Calculated properties

optB88-vdW//r²SCAN+rVV10 gives bis(ethylcyclopentadienyl)ruthenium adsorbed on a full inhibitor layer of trimethoxy(propyl)silane (bound by Si(nPr)(OMe)3 + H* → SiC5H13O2* + CH4O; 2.8 per nm²) on amorphous SiO2 film surface with an areal OH density of 4.1/nm² (1.45 nm² surface unit cell) (remark: not checked against measurements; one patch of a glass that a learned potential made; the slab has a lower form) an adsorption energy of the intact molecule, negative when bound of -0.86 eV.